Computed values

an O vacancy near the interface of SiO2 on Si3N4, 5.1 Å into the amorphous SiO2 from interface 1, at a site bonded to 2 Si
functional: DFT (r2SCAN)
remark: one site in one model; shallow levels aren't counted; includes a wider rearrangement of the stack
thermodynamically stable charge state with EF at the valence band maximum of amorphous Si₃N₄: 2 e
stable charge state with the Fermi level at the conduction band minimum of a-Si₃N₄: 0.00 e